Simulation summary

Within DFT-LDA, N substituting for C in SiC in C2/m (1 in 14) (remark: doubtful) is found to have a net spin moment of the cell of 0.224 μB and a largest spin moment on one atom of 0.052 μB.

Within GFN1-xTB (tight binding), a neutral Mo vacancy (VMo) (site 1 of 2) in Mo2 Nb1 S8 W1 in Pmm2 (24-atom supercell) (remark: doubtful: the cell, or its vacuum, may be too small for this result) is found to have a density of states within about 0.4 eV of the Fermi level of 0.263 states/eV per atom.